Q: What does WC give for the neutral Rh_Pd defect in Cu₆PdRh (space group P4/mmm, No. 123) (32 atoms per supercell)?
A: The density of states within about 0.4 eV of the Fermi level is 0.716 states/eV per atom.

Q: What does hybrid DFT (HSE06) give for the neutral V_Nb defect in Nb₄BaLi₃O₁₂ (space group Im3̄, No. 204) (40 atoms per supercell)?
A: The density of states within about 0.4 eV of the Fermi level is 0.555 states/eV per atom.

Q: What does hybrid DFT (HSE06) give for the Te_Sb defect in In₅NAs₃Sb (space group R3m, No. 160) (substituted fraction x = 1/4)?
A: The density of states within about 0.4 eV of the Fermi level is 0.053 states/eV per atom.

Task: estimate the hybrid DFT (HSE06) result for PtTa₈ (space group I4/mmm, No. 139).
Answer: density of states within about 0.4 eV of the Fermi level 0.646 states/eV per atom

Q: What does HSE12 give for the C_N defect (next to 6 Mo) in Mo₃TiN₄ (space group P6₃/mmc, No. 194) (x_C = 12.5%)?
A: The density of states within about 0.4 eV of the Fermi level is 0.323 states/eV per atom.

Q: What does r2SCAN+D3(BJ) give for the Al_Ga defect in Ga₂ZnMgBa (space group I4̄m2, No. 119) (x_Al = 25%)?
A: The density of states within about 0.4 eV of the Fermi level is 0.462 states/eV per atom.

Q: What does DFT-PBEsol give for vanadium on the manganese site in Au₂MnMg (space group P4/mmm, No. 123) (substituted fraction x = 1/8) (remark: doubtful)?
A: The density of states within about 0.4 eV of the Fermi level is 0.517 states/eV per atom and the net spin moment of the cell is 30.72 μB.

Task: estimate the DFT (r2SCAN) result for CoV₂MnMo₂ (space group C2/m, No. 12).
Answer: density of states within about 0.4 eV of the Fermi level 1.183 states/eV per atom, shear modulus (Hill average) 96.32 GPa, Young's modulus (Hill average) 256.9 GPa, energy of mixing from Mo2Mn3Co and Mo2V3Co in the R-3m structure -39.71 meV/atom, Poisson's ratio (Hill average) 0.334 and longitudinal speed of sound in a polycrystal 6.655 km/s

Task: estimate the BEEF-vdW result for Cu₃Pd₃Mg₂ (space group Pmmm, No. 47).
Answer: density of states within about 0.4 eV of the Fermi level 0.244 states/eV per atom

Task: estimate the DFT-PBEsol result for Sn₂AlPt₉ (space group P4/mmm, No. 123).
Answer: density of states within about 0.4 eV of the Fermi level 0.404 states/eV per atom

Task: estimate the hybrid DFT (HSE06) result for the Ag_In defect in In₂ZnZr₃ (space group P4/mmm, No. 123) (substituted fraction x = 1/18).
Answer: density of states within about 0.4 eV of the Fermi level 0.609 states/eV per atom

Task: estimate the DFT (r2SCAN) result for Fe₂BiScO₆ (space group R3, No. 146).
Answer: density of states within about 0.4 eV of the Fermi level 0.034 states/eV per atom, spin polarisation near the Fermi level -45.29 % and largest spin moment on one atom 3.880 μB

Task: estimate the DFT (r2SCAN) result for the neutral V_Ge defect in AlTi₄GeC₂ (space group P6̄m2, No. 187) (32 atoms per supercell).
Answer: density of states within about 0.4 eV of the Fermi level 0.465 states/eV per atom

Q: What does r2SCAN+rVV10 give for Co₂MoTi₃Ge₃ (space group Amm2, No. 38)?
A: The density of states within about 0.4 eV of the Fermi level is 0.565 states/eV per atom.

Task: estimate the r2SCAN+rVV10 result for the Fe_Rh defect (next to 3 Pt, 6 Rh and 3 Ru) in Pt₅Rh₂Ru₇ (space group P3m1, No. 156) (x_Fe = 25%).
Answer: density of states within about 0.4 eV of the Fermi level 1.093 states/eV per atom, spin polarisation near the Fermi level -0.95 % and largest spin moment on one atom 3.043 μB

Task: estimate the DFT-PBEsol result for PbZn₂Y₂ (space group P4/mbm, No. 127).
Answer: density of states within about 0.4 eV of the Fermi level 0.601 states/eV per atom